Calculated properties

DFT-r2SCAN run on amorphous ternary oxide containing gallium and zinc in a mole ratio of 1 to 2, O atom (bonded to 1 Ga and 2 Zn; 2.76 Å from the defect) at interstitial H (charge -1; as H on metal; nearest metals Zn at 1.7 Å, Zn at 1.7 Å, Zn at 2.8 Å, Ga at 2.8 Å and Zn at 3.1 Å) (remark: such values missed their lab check; a learned potential made the glass; usually not the lowest form at this charge; the sign means little, as η is near 1) finished: quadrupole coupling C_Q of ¹⁷O = 3.84 MHz, field-gradient asymmetry η = 0.99
LAK on r2SCAN geometries run on amorphous oxide with a metal composition of In:Ga:Zn = 1:3:2, O atom (bonded to 1 Ga and 2 Zn at 1.84 to 1.95 Å), quenched sample no. 5, free of defects (remark: such values missed their lab check; a learned potential made the glass) finished: quadrupole coupling C_Q of ¹⁷O = 3.57 MHz
HSE06 on r2SCAN geometries run on amorphous oxide with a metal composition of In:Ga:Zn = 2:2:1, O atom (bonded to 2 In and 2 Zn at 1.92 to 2.13 Å), quenched sample no. 1, free of defects (remark: such values missed their lab check; a learned potential made the glass) finished: quadrupole coupling C_Q of ¹⁷O = 1.59 MHz
LAK on r2SCAN geometries run on amorphous In-Ga-Zn oxide (In:Ga:Zn = 4:2:3), O atom (of a hydroxyl; neighbours Zn at 2.12 Å (which has 5 O), In at 2.24 Å (6 O), In at 2.31 Å (6 O); H at 0.996 Å; 1.0 Å from the defect) at interstitial H (charge -1; as a hydroxyl; nearest metals In at 2.3 Å, In at 2.5 Å, Zn at 2.5 Å, In at 2.6 Å and In at 2.8 Å) (remark: such values missed their lab check; a learned potential made the glass; metals trap two of the electrons, and in HSE06 such forms are almost never as stable as charge +1) finished: quadrupole coupling C_Q of ¹⁷O = -4.67 MHz, field-gradient asymmetry η = 0.62
DFT-r2SCAN run on amorphous oxide with a metal composition of In:Ga:Zn = 5:1:3, O atom (bonded to 3 In and 1 Zn at 2.17 to 2.38 Å), quenched sample no. 1, free of defects (remark: such values missed their lab check; a learned potential made the glass) finished: quadrupole coupling C_Q of ¹⁷O = -2.51 MHz, field-gradient asymmetry η = 0.85
HSE06 on r2SCAN geometries run on amorphous InGaZnO4 (cooled at 270 K/ps), O atom (bonded to 1 In, 1 Ga and 1 Zn at 1.87 to 2.14 Å), defect-free, quenched sample 8 (remark: such values missed their lab check; a learned potential made the glass) finished: quadrupole coupling C_Q of ¹⁷O = 5.52 MHz
LAK on r2SCAN geometries run on amorphous ternary oxide containing indium and gallium in a mole ratio of 2 to 1, O atom (bonded to 3 In; 3.23 Å from the defect) at an O vacancy holding one H (charge -1; as H on metal; the missing O was bonded to 3 In and 1 Ga; nearest metals In at 1.7 Å, Ga at 2.2 Å, In at 2.2 Å, Ga at 2.5 Å and Ga at 3.5 Å) (remark: such values missed their lab check; a learned potential made the glass; metals trap two of the electrons, and in HSE06 such forms are almost never as stable as charge +1) finished: quadrupole coupling C_Q of ¹⁷O = 4.60 MHz
DFT-r2SCAN run on amorphous ternary oxide containing indium and gallium in a mole ratio of 3 to 1, O atom (bonded to 3 In and 1 Ga; 2.48 Å from the defect) at interstitial H (charge -1; as H on metal; nearest metals In at 1.8 Å, In at 1.9 Å, Ga at 2.8 Å, Ga at 3.2 Å and In at 3.5 Å) (remark: such values missed their lab check; a learned potential made the glass; usually not the lowest form at this charge) finished: quadrupole coupling C_Q of ¹⁷O = 2.40 MHz, field-gradient asymmetry η = 0.52
LAK on r2SCAN geometries run on amorphous In-Ga-Zn oxide (In:Ga:Zn = 4:1:1), O atom (bonded to 2 In and 1 Zn; 2.73 Å from the defect) at an O vacancy holding one H (charge +1; as H on metal; the missing O was bonded to 3 In and 1 Zn; nearest metals In at 2.0 Å, In at 2.2 Å, Zn at 2.3 Å, In at 2.4 Å and Zn at 3.2 Å) (remark: such values missed their lab check; a learned potential made the glass) finished: quadrupole coupling C_Q of ¹⁷O = 4.79 MHz
HSE06 on r2SCAN geometries run on amorphous In-Ga-Zn oxide (In:Ga:Zn = 2:1:1), O atom (bonded to 2 In and 2 Zn; 3.43 Å from the defect) at interstitial H (charge -1; as a hydroxyl; nearest metals Ga at 2.3 Å, Zn at 2.5 Å, In at 2.7 Å, In at 2.8 Å and Zn at 2.8 Å) (remark: such values missed their lab check; a learned potential made the glass; it may ionize in a larger cell; metals trap two of the electrons, and in HSE06 such forms are almost never as stable as charge +1; includes a lasting rearrangement of the glass) finished: quadrupole coupling C_Q of ¹⁷O = -3.48 MHz
DFT-r2SCAN run on amorphous Ga-Zn oxide (Ga:Zn = 1:5), O atom (bonded to 1 Ga and 3 Zn; 3.35 Å from the defect) at an O vacancy holding two H (charge 0; as two H on metals; the missing O was bonded to 2 Ga and 1 Zn; nearest metals Ga at 1.7 Å, Zn at 1.9 Å, Ga at 2.9 Å, Zn at 3.4 Å and Zn at 3.6 Å) (remark: such values missed their lab check; a learned potential made the glass; includes a lasting rearrangement of the glass; the sign means little, as η is near 1) finished: quadrupole coupling C_Q of ¹⁷O = 2.39 MHz, field-gradient asymmetry η = 0.96
DFT-r2SCAN run on amorphous In-Ga-Zn oxide (In:Ga:Zn = 1:1:2), O atom (bonded to 2 In and 1 Ga; 2.79 Å from the defect) at interstitial H (charge -1; as H on metal; nearest metals Ga at 1.6 Å, Ga at 2.4 Å, In at 2.4 Å, Zn at 2.5 Å and Zn at 3.2 Å) (remark: such values missed their lab check; a learned potential made the glass; usually not the lowest form at this charge) finished: quadrupole coupling C_Q of ¹⁷O = 5.16 MHz, field-gradient asymmetry η = 0.84